DFT results

tetragonal Al₂Ag₄Ca [I4/mmm, #139] / r²SCAN / modulus of rigidity: 30 GPa / tensile modulus: 81 GPa
Fe3Co3Ga2 [Pmmm] / r²SCAN / modulus of rigidity: 84 GPa / tensile modulus: 218 GPa